V₂In in I4/mmm, #139
functional: N12
remark: without LO-TO splitting
highest Γ-point phonon frequency: 290 cm^-1

Li₂CaSi in F4̄3m, #216
functional: SCAN
electron band mass: 0.35 m_e

Ni₂Ge₃O₈ in C2/m, #12
functional: LDA+U+SOC
net spin moment: 0.31 Bohr magnetons per atom

MoS₂ in R3m, #160, cell parameters taken from MoSe₂
functional: LDA (VWN)
calculated lowest direct band-gap energy E_dir: 1.293 eV